Calculated properties

PBE+U run on EuSi4O9 (P-6c2) finished: maximum local spin moment = 6.740 μB